Relaxed structures from a DFT study of a free-standing (-111) film of 6 cation layers cut from monoclinic (P21/c) HfO2; with 2 H2O taken up on each face, doped with 1 Ti for Hf per 44 Å² cell

They can include metastable forms, forms that only their symmetry keeps from distorting, and reference structures, such as a clean host or a free molecule. Many lattices were held, and may come from another functional. Learned potentials proposed many of the starting structures, and made any amorphous part.

A film (8 H, 23 Hf, 52 O and 1 Ti atoms), relaxed in r2SCAN+rVV10:
84
Lattice="6.6928 0 0 3.2212 6.5086 0 0 0 34.8" pbc="T T F"
H 1.528 0.745 7
H 4.988 0.154 7.154
H 3.771 1.144 7.202
O 4.782 1.095 7.247
O 2.187 1.183 7.545
H 1.686 3.393 7.775
O 8.433 4.257 8.219
O 5.502 3.551 8.767
O 0.144 0.017 8.935
Hf 3.593 4.434 9.319
Hf 5.338 1.522 9.409
O 3.391 2.401 9.464
Hf 2.043 0.844 9.597
O 7.196 6.419 9.566
Hf 6.997 4.432 9.897
O 7.289 2.262 10.186
O 5.091 5.364 10.476
O 2.271 4.556 10.801
O 5.137 1.786 11.437
O 2.323 1.095 11.824
O 6.809 4.183 12.022
Hf 7.055 1.985 12.33
O 3.39 6.473 12.533
Hf 5.319 5.603 12.624
Hf 8.781 4.917 12.803
O 4.03 4.02 12.873
Hf 3.837 2 13.019
O 7.285 6.323 13.357
O 1.856 2.917 13.557
O 5.766 2.13 13.917
O 5.123 5.984 14.618
O 9.031 5.191 14.977
O 3.6 1.776 15.166
Hf 7.056 6.101 15.499
O 6.862 4.074 15.62
Hf 2.105 3.183 15.743
Hf 5.57 2.514 15.912
O 0.811 1.628 16.047
Hf 3.83 6.112 16.193
O 4.077 3.923 16.488
O 5.332 0.515 16.704
O 5.769 6.222 17.082
O 1.909 3.592 17.732
O 5.815 2.792 18.112
O 3.6 5.891 18.327
Hf 3.844 3.703 18.625
O 3.644 1.679 18.771
Hf 5.579 0.792 18.902
Hf 2.351 0.124 19.071
O 7.507 5.741 19.19
Hf 7.316 3.714 19.316
O 0.857 1.53 19.647
O 5.339 4.625 19.84
O 2.552 3.835 20.199
O 5.382 1.164 20.897
O 2.6 0.387 21.26
O 7.084 3.49 21.454
Hf 7.313 1.308 21.794
O 3.644 5.795 21.927
Hf 5.581 4.89 22.002
Hf 2.358 4.218 22.201
O 4.285 3.335 22.265
Hf 4.093 1.316 22.482
O 7.534 5.611 22.815
O 2.138 2.22 22.993
O 6.009 1.524 23.366
O 5.348 5.247 24.017
O 2.635 4.49 24.34
O 3.851 1.021 24.617
Hf 7.371 5.376 24.941
Hf 2.467 2.495 25.203
O 7.211 3.371 25.231
O 1.077 0.812 25.29
Hf 5.799 1.774 25.391
Ti 4.116 5.462 25.362
O 4.329 3.29 25.793
O 8.882 6.26 26.01
O 5.822 5.536 26.524
H 5.833 6.408 26.96
O 2.27 2.068 27.226
O 6.368 2.196 27.537
H 7.377 2.133 27.581
H 6.166 3.139 27.628
H 2.917 2.486 27.8

A film (8 H, 23 Hf, 52 O and 1 Ti atoms), relaxed in r2SCAN+rVV10:
84
Lattice="6.6928 0 0 3.2212 6.5086 0 0 0 34.9" pbc="T T F"
H 1.543 0.773 7.012
H 5.006 0.189 7.172
H 3.785 1.176 7.216
O 4.796 1.13 7.263
O 2.201 1.212 7.558
H 8.388 3.437 7.787
O 8.443 4.298 8.233
O 5.513 3.591 8.782
O 0.155 0.056 8.95
Hf 3.603 4.473 9.334
Hf 5.349 1.561 9.424
O 3.401 2.44 9.475
Hf 2.053 0.884 9.611
O 7.207 6.459 9.585
Hf 7.007 4.472 9.912
O 7.3 2.302 10.201
O 5.1 5.405 10.491
O 2.281 4.595 10.816
O 5.148 1.828 11.453
O 2.333 1.136 11.84
O 6.819 4.225 12.036
Hf 7.065 2.027 12.346
O 0.179 0.007 12.55
Hf 5.329 5.645 12.64
Hf 8.79 4.959 12.819
O 4.039 4.062 12.887
Hf 3.847 2.042 13.035
O 7.295 6.364 13.375
O 1.866 2.96 13.574
O 5.776 2.176 13.933
O 5.133 6.02 14.636
O 9.04 5.231 14.995
O 3.609 1.818 15.183
Hf 7.065 6.143 15.517
O 6.871 4.116 15.647
Hf 2.114 3.224 15.761
Hf 5.579 2.555 15.93
O 7.511 1.668 16.056
Hf 3.839 6.154 16.211
O 4.086 3.964 16.509
O 5.34 0.557 16.723
O 5.777 6.274 17.101
O 1.919 3.619 17.753
O 5.824 2.828 18.133
O 3.609 5.932 18.345
Hf 3.852 3.742 18.646
O 3.655 1.721 18.81
Hf 5.588 0.83 18.926
Hf 2.359 0.163 19.092
O 7.512 5.778 19.2
Hf 7.325 3.752 19.337
O 0.865 1.567 19.675
O 5.347 4.664 19.86
O 2.557 3.893 20.218
O 5.395 1.175 20.927
O 2.606 0.419 21.287
O 7.092 3.522 21.473
Hf 7.318 1.341 21.824
Hf 5.592 4.919 22.025
O 3.658 5.832 21.983
Hf 2.365 4.254 22.224
O 4.286 3.363 22.266
Hf 4.102 1.346 22.51
O 7.542 5.639 22.845
O 2.143 2.259 23.021
O 6.011 1.588 23.395
O 5.375 5.214 24.045
O 2.625 4.515 24.374
O 3.855 1.036 24.631
Hf 7.374 5.397 24.987
O 1.076 0.819 25.24
Hf 2.473 2.515 25.217
Hf 5.798 1.826 25.425
O 7.225 3.388 25.357
Ti 4.137 5.495 25.37
O 4.325 3.297 25.808
O 8.867 6.294 26.067
O 5.802 5.612 26.532
H 5.818 6.501 26.937
O 2.33 1.977 27.23
O 6.459 1.877 27.588
H 7.469 1.984 27.592
H 2.971 2.414 27.798
H 6.298 0.973 27.888

A film (8 H, 23 Hf, 52 O and 1 Ti atoms), relaxed in r2SCAN+rVV10:
84
Lattice="6.6928 0 0 3.2212 6.5086 0 0 0 34.8" pbc="T T F"
H 1.546 0.738 6.996
H 5.007 0.147 7.153
H 3.789 1.138 7.199
O 4.8 1.089 7.245
O 2.205 1.176 7.541
H 1.703 3.387 7.772
O 8.45 4.251 8.215
O 5.519 3.545 8.766
O 0.161 0.01 8.933
Hf 3.609 4.428 9.318
Hf 5.355 1.516 9.408
O 3.408 2.395 9.461
Hf 2.06 0.838 9.594
O 7.213 6.412 9.565
Hf 7.014 4.426 9.894
O 7.306 2.256 10.183
O 5.107 5.359 10.475
O 2.288 4.549 10.799
O 5.154 1.782 11.436
O 2.339 1.09 11.823
O 6.825 4.178 12.019
Hf 7.072 1.98 12.328
O 3.406 6.469 12.531
Hf 5.336 5.598 12.623
Hf 8.797 4.912 12.802
O 4.047 4.015 12.872
Hf 3.854 1.995 13.018
O 7.302 6.317 13.356
O 1.873 2.913 13.556
O 5.783 2.125 13.916
O 5.138 5.981 14.617
O 9.047 5.187 14.976
O 3.616 1.772 15.166
Hf 7.071 6.096 15.498
O 6.877 4.069 15.618
Hf 2.121 3.179 15.742
Hf 5.585 2.509 15.912
O 0.827 1.624 16.048
Hf 3.845 6.108 16.193
O 4.093 3.919 16.488
O 5.347 0.51 16.704
O 5.785 6.214 17.083
O 1.922 3.593 17.731
O 5.831 2.787 18.112
O 3.614 5.89 18.329
Hf 3.86 3.699 18.625
O 3.657 1.674 18.766
Hf 5.591 0.79 18.906
Hf 2.365 0.117 19.072
O 7.522 5.738 19.195
Hf 7.33 3.713 19.315
O 0.869 1.527 19.651
O 5.352 4.62 19.839
O 2.57 3.823 20.199
O 5.387 1.17 20.903
O 2.62 0.378 21.259
O 7.098 3.502 21.457
Hf 7.32 1.301 21.787
O 3.659 5.792 21.934
Hf 5.604 4.891 22.019
Hf 2.364 4.215 22.198
O 4.299 3.34 22.307
Hf 4.091 1.311 22.501
O 7.58 5.63 22.849
O 2.13 2.21 22.982
O 6.025 1.52 23.371
O 5.443 5.344 23.998
O 2.614 4.46 24.315
O 3.841 1.076 24.629
Ti 7.396 5.338 24.86
O 7.157 3.516 25.1
Hf 2.418 2.507 25.2
O 1.03 0.963 25.437
Hf 5.764 1.789 25.371
Hf 4.115 5.414 25.448
O 4.321 3.326 25.84
O 8.778 6.229 25.915
O 6.017 5.515 26.5
H 6.172 6.344 26.972
O 2.189 2.406 27.255
O 6.324 2.353 27.477
H 7.34 2.357 27.549
H 6.068 3.288 27.514
H 2.83 2.862 27.804

A film (8 H, 23 Hf, 52 O and 1 Ti atoms), relaxed in r2SCAN+rVV10:
84
Lattice="6.6928 0 0 3.2212 6.5086 0 0 0 34.7" pbc="T T F"
H 1.524 0.782 6.985
H 4.983 0.18 7.131
O 4.781 1.122 7.23
H 3.77 1.176 7.187
O 2.183 1.219 7.532
H 1.692 3.399 7.765
O 8.436 4.266 8.204
O 5.504 3.566 8.752
O 0.147 0.032 8.916
Hf 3.594 4.448 9.304
Hf 5.34 1.536 9.394
O 3.394 2.416 9.455
O 7.197 6.433 9.544
Hf 2.045 0.86 9.581
Hf 6.999 4.447 9.88
O 7.291 2.277 10.172
O 5.092 5.381 10.46
O 2.271 4.575 10.784
O 5.139 1.796 11.423
O 2.324 1.109 11.81
O 6.81 4.197 12.005
Hf 7.056 1.999 12.315
O 3.392 6.488 12.524
Hf 5.32 5.617 12.607
O 4.03 4.033 12.849
Hf 8.782 4.929 12.788
Hf 3.837 2.015 13.005
O 7.287 6.336 13.343
O 1.856 2.931 13.546
O 5.767 2.152 13.901
O 5.124 5.986 14.602
O 9.032 5.198 14.963
O 3.599 1.791 15.151
Hf 7.057 6.113 15.48
O 6.866 4.087 15.622
Hf 2.105 3.194 15.739
Hf 5.57 2.527 15.899
O 7.502 1.638 16.028
Hf 3.83 6.122 16.175
O 4.077 3.933 16.482
O 5.331 0.528 16.682
O 5.767 6.245 17.058
O 1.917 3.585 17.741
O 5.812 2.799 18.096
O 3.597 5.892 18.307
Hf 3.845 3.705 18.615
O 3.64 1.69 18.769
Hf 5.58 0.796 18.879
Hf 2.349 0.126 19.046
O 7.506 5.744 19.157
Hf 7.308 3.718 19.318
O 0.867 1.533 19.615
O 5.338 4.628 19.804
O 2.555 3.874 20.243
O 5.386 1.199 20.852
O 2.574 0.362 21.236
O 7.08 3.47 21.417
Hf 7.318 1.324 21.766
O 3.597 5.754 21.913
Hf 5.61 4.872 21.963
Ti 2.45 4.24 22.108
O 4.242 3.362 22.219
Hf 4.083 1.321 22.424
O 7.625 5.593 22.683
O 2.151 2.26 22.897
O 6.001 1.56 23.308
O 5.448 5.249 23.934
O 2.621 4.448 24.222
O 3.871 1.026 24.538
Hf 7.421 5.364 24.804
Hf 2.429 2.468 25.108
O 1.079 0.9 25.216
O 7.201 3.391 25.185
Hf 5.827 1.78 25.338
Hf 4.108 5.379 25.405
O 4.328 3.281 25.79
O 8.897 6.253 25.959
O 5.959 5.56 26.494
H 6.015 6.429 26.927
O 2.29 2.081 27.161
H 7.423 2.129 27.516
O 6.407 2.187 27.488
H 6.213 3.129 27.593
H 2.945 2.514 27.715

A film (8 H, 23 Hf, 52 O and 1 Ti atoms), relaxed in r2SCAN+rVV10:
84
Lattice="6.6928 0 0 3.2212 6.5086 0 0 0 34.7" pbc="T T F"
H 1.535 0.765 6.998
H 4.994 0.169 7.144
O 4.789 1.111 7.242
H 3.778 1.162 7.199
O 2.194 1.203 7.543
H 1.7 3.395 7.778
O 8.444 4.261 8.218
O 5.513 3.56 8.763
O 0.155 0.024 8.929
Hf 3.603 4.441 9.316
Hf 5.348 1.531 9.404
O 3.402 2.409 9.461
Hf 2.053 0.853 9.594
O 7.206 6.427 9.559
Hf 7.008 4.44 9.893
O 7.3 2.271 10.181
O 5.101 5.373 10.474
O 2.282 4.563 10.798
O 5.148 1.799 11.431
O 2.334 1.105 11.819
O 6.819 4.193 12.018
Hf 7.067 1.996 12.324
O 3.402 6.484 12.524
Hf 5.331 5.614 12.621
Hf 8.792 4.93 12.799
O 4.043 4.032 12.876
Hf 3.849 2.01 13.013
O 7.297 6.335 13.351
O 1.868 2.929 13.55
O 5.779 2.136 13.91
O 5.134 6.007 14.613
O 9.041 5.209 14.971
O 3.612 1.789 15.161
Hf 7.065 6.116 15.496
O 6.871 4.087 15.602
Hf 2.117 3.198 15.73
Hf 5.581 2.528 15.903
O 0.822 1.645 16.044
Hf 3.841 6.13 16.188
O 4.09 3.941 16.473
O 5.341 0.53 16.704
O 5.78 6.23 17.081
O 1.917 3.616 17.713
O 5.826 2.807 18.101
O 3.606 5.914 18.319
Hf 3.859 3.728 18.604
O 3.651 1.7 18.742
Hf 5.576 0.808 18.898
Hf 2.362 0.15 19.072
O 7.517 5.76 19.185
Hf 7.321 3.733 19.294
O 0.843 1.538 19.65
O 5.351 4.65 19.818
O 2.563 3.852 20.164
O 5.341 1.187 20.916
O 2.659 0.443 21.257
O 7.089 3.501 21.42
Hf 7.342 1.32 21.778
O 3.688 5.803 21.903
Hf 5.651 4.959 21.978
O 4.313 3.296 22.227
Hf 2.362 4.231 22.151
Ti 4.185 1.454 22.411
O 7.581 5.633 22.735
O 2.155 2.25 22.925
O 5.963 1.555 23.289
O 5.411 5.229 23.967
O 2.607 4.473 24.282
O 3.874 1.08 24.482
Hf 7.378 5.419 24.836
Hf 2.425 2.468 25.108
O 1.048 0.921 25.193
O 7.187 3.42 25.182
Hf 5.797 1.817 25.329
Hf 4.087 5.41 25.442
O 4.308 3.3 25.829
O 8.864 6.305 25.977
O 5.937 5.626 26.515
H 5.977 6.503 26.942
O 2.299 2.007 27.154
H 7.415 2.106 27.511
O 6.404 2.189 27.485
H 6.23 3.133 27.607
H 2.96 2.44 27.702

A film (8 H, 23 Hf, 52 O and 1 Ti atoms), relaxed in r2SCAN+rVV10:
84
Lattice="6.6928 0 0 3.2212 6.5086 0 0 0 34.7" pbc="T T F"
H 1.536 0.799 6.978
H 4.996 0.203 7.125
O 4.79 1.144 7.222
H 3.78 1.195 7.179
O 2.195 1.238 7.523
H 1.7 3.428 7.756
O 8.444 4.293 8.197
O 5.512 3.593 8.743
O 0.156 0.058 8.909
Hf 3.602 4.475 9.297
Hf 5.348 1.563 9.385
O 3.402 2.443 9.445
O 7.205 6.46 9.536
Hf 2.054 0.886 9.574
Hf 7.007 4.474 9.872
O 7.299 2.304 10.163
O 5.1 5.407 10.453
O 2.279 4.603 10.778
O 5.148 1.822 11.414
O 2.332 1.134 11.802
O 6.818 4.224 11.998
Hf 7.064 2.026 12.306
O 0.18 0.006 12.518
Hf 5.329 5.642 12.602
O 4.038 4.059 12.844
Hf 8.789 4.958 12.782
Hf 3.846 2.04 12.996
O 7.295 6.363 13.337
O 1.864 2.958 13.535
O 5.774 2.178 13.891
O 5.134 6.011 14.599
O 9.04 5.227 14.959
O 3.609 1.815 15.144
Hf 7.062 6.139 15.483
O 6.87 4.113 15.613
Hf 2.112 3.221 15.723
Hf 5.579 2.548 15.889
O 7.508 1.662 16.006
Hf 3.842 6.151 16.172
O 4.086 3.959 16.472
O 5.339 0.552 16.687
O 5.777 6.278 17.066
O 1.913 3.591 17.719
O 5.827 2.81 18.092
O 3.607 5.93 18.301
Hf 3.851 3.729 18.594
O 3.659 1.713 18.794
Hf 5.593 0.814 18.886
Hf 2.347 0.163 19.071
O 7.511 5.768 19.178
Hf 7.311 3.73 19.312
O 0.851 1.549 19.694
O 5.329 4.653 19.81
O 2.558 3.902 20.166
O 5.429 1.213 20.891
O 2.609 0.395 21.22
O 7.065 3.534 21.43
Ti 7.223 1.251 21.779
O 3.627 5.908 21.916
Hf 5.59 4.931 21.967
Hf 2.305 4.208 22.145
O 4.25 3.386 22.248
Hf 4.066 1.355 22.412
O 7.559 5.669 22.752
O 2.065 2.206 22.891
O 6.053 1.546 23.27
O 5.399 5.287 23.968
O 2.574 4.469 24.282
O 3.87 1.091 24.538
Hf 7.362 5.414 24.862
Hf 2.4 2.483 25.135
O 7.162 3.426 25.178
O 1.056 0.932 25.29
Hf 5.814 1.818 25.32
Hf 4.073 5.404 25.437
O 4.306 3.315 25.814
O 8.856 6.301 25.976
O 5.927 5.594 26.54
H 5.978 6.457 26.985
O 2.261 2.157 27.189
O 6.355 2.233 27.484
H 7.366 2.191 27.531
H 6.138 3.171 27.584
H 2.925 2.602 27.722

A film (8 H, 23 Hf, 52 O and 1 Ti atoms), relaxed in r2SCAN+rVV10:
84
Lattice="6.6928 0 0 3.2212 6.5086 0 0 0 34.8" pbc="T T F"
H 1.546 0.789 7.021
H 5.005 0.187 7.171
H 3.79 1.181 7.222
O 4.801 1.129 7.266
O 2.205 1.227 7.567
H 1.709 3.417 7.796
O 8.454 4.282 8.238
O 5.522 3.58 8.785
O 0.166 0.047 8.951
Hf 3.613 4.463 9.337
Hf 5.359 1.551 9.428
O 3.413 2.432 9.492
Hf 2.063 0.875 9.617
O 7.214 6.448 9.579
Hf 7.017 4.462 9.914
O 7.31 2.292 10.208
O 5.11 5.395 10.494
O 2.288 4.595 10.816
O 5.161 1.803 11.457
O 2.342 1.121 11.847
O 6.829 4.213 12.039
Hf 7.073 2.014 12.354
Hf 5.338 5.631 12.644
O 3.411 6.504 12.569
Hf 8.802 4.941 12.819
O 4.046 4.045 12.868
Hf 3.861 2.031 13.036
O 7.307 6.349 13.38
O 1.876 2.946 13.579
O 5.786 2.182 13.938
O 5.143 5.965 14.644
O 9.057 5.198 14.997
O 3.621 1.806 15.178
Hf 7.075 6.117 15.508
O 6.891 4.098 15.69
Hf 2.133 3.193 15.766
Hf 5.58 2.543 15.95
O 0.825 1.643 16.064
Hf 3.842 6.116 16.229
O 4.088 3.931 16.578
O 5.338 0.534 16.713
O 5.788 6.289 17.084
O 1.973 3.607 17.763
O 5.827 2.792 18.116
O 3.602 5.924 18.338
Ti 3.783 3.627 18.639
O 3.641 1.775 18.781
Hf 5.596 0.815 18.892
Hf 2.318 0.107 19.059
O 7.489 5.772 19.178
Hf 7.307 3.737 19.282
O 0.874 1.559 19.64
O 5.297 4.605 19.782
O 2.618 3.869 20.125
O 5.397 1.175 20.885
O 2.609 0.391 21.231
O 7.12 3.517 21.405
Hf 7.325 1.318 21.772
O 3.662 5.809 21.921
Hf 5.6 4.9 21.964
Hf 2.384 4.226 22.144
O 4.3 3.348 22.244
Hf 4.104 1.325 22.457
O 7.579 5.64 22.757
O 2.147 2.226 22.952
O 6.023 1.546 23.349
O 5.424 5.258 23.971
O 2.602 4.457 24.292
O 3.872 1.05 24.596
Hf 7.388 5.388 24.877
Hf 2.426 2.471 25.182
O 7.191 3.404 25.224
O 1.079 0.912 25.306
Hf 5.824 1.792 25.375
Hf 4.101 5.388 25.452
O 4.323 3.298 25.846
O 8.884 6.268 26.007
O 5.95 5.57 26.553
H 6.001 6.435 26.993
O 2.285 2.117 27.232
O 6.384 2.212 27.537
H 7.396 2.16 27.579
H 6.181 3.154 27.633
H 2.943 2.555 27.779

A film (8 H, 23 Hf, 52 O and 1 Ti atoms), relaxed in r2SCAN+rVV10:
84
Lattice="6.6928 0 0 3.2212 6.5086 0 0 0 34.8" pbc="T T F"
H 1.472 0.814 7.024
H 4.939 0.2 7.171
H 3.732 1.2 7.224
O 4.74 1.143 7.271
O 2.133 1.249 7.57
H 8.347 3.402 7.81
O 8.395 4.27 8.247
O 5.462 3.574 8.798
O 0.105 0.043 8.957
Hf 3.551 4.459 9.347
Hf 5.295 1.547 9.445
O 3.351 2.428 9.501
Hf 2.003 0.872 9.616
O 7.151 6.442 9.572
Hf 6.961 4.457 9.919
O 7.249 2.285 10.218
O 5.052 5.394 10.497
O 8.922 4.594 10.828
O 5.092 1.796 11.47
O 2.281 1.113 11.849
O 6.772 4.206 12.048
Hf 7.011 2.001 12.354
Hf 5.285 5.622 12.631
O 3.355 6.494 12.6
Hf 8.746 4.917 12.845
O 3.993 4.037 12.864
Hf 3.77 2.032 13.064
O 7.265 6.352 13.39
O 1.809 2.93 13.592
O 5.711 2.158 13.935
O 5.122 5.963 14.631
O 9.007 5.144 15.015
O 3.518 1.845 15.215
Hf 7.057 6.114 15.5
O 6.893 4.071 15.634
Ti 2 3.162 15.775
Hf 5.539 2.554 15.899
O 0.849 1.683 15.999
Hf 3.814 6.102 16.167
O 4.098 3.97 16.485
O 5.35 0.555 16.664
O 5.758 6.233 17.069
O 1.909 3.548 17.633
O 5.819 2.79 18.09
O 3.585 5.898 18.305
Hf 3.855 3.705 18.568
O 3.648 1.686 18.764
Hf 5.578 0.797 18.876
Hf 2.348 0.128 19.039
O 7.509 5.735 19.126
Hf 7.314 3.717 19.269
O 0.858 1.535 19.619
O 5.343 4.624 19.798
O 2.542 3.854 20.133
O 5.387 1.145 20.873
O 2.6 0.377 21.228
O 7.085 3.485 21.409
Hf 7.312 1.297 21.762
O 3.65 5.787 21.919
Hf 5.59 4.887 21.973
Hf 2.359 4.203 22.141
O 4.282 3.327 22.217
Hf 4.093 1.31 22.452
O 7.563 5.618 22.757
O 2.133 2.206 22.952
O 6.009 1.528 23.342
O 5.41 5.228 23.978
O 2.587 4.434 24.297
O 3.859 1.029 24.59
Hf 7.374 5.366 24.881
Hf 2.411 2.447 25.18
O 7.178 3.382 25.231
O 1.063 0.888 25.298
Hf 5.81 1.77 25.372
Hf 4.085 5.365 25.456
O 4.309 3.273 25.848
O 8.869 6.249 26.01
O 5.934 5.553 26.555
H 5.983 6.421 26.992
O 2.276 2.076 27.229
O 6.373 2.178 27.536
H 7.383 2.123 27.577
H 6.172 3.12 27.638
H 2.934 2.512 27.776
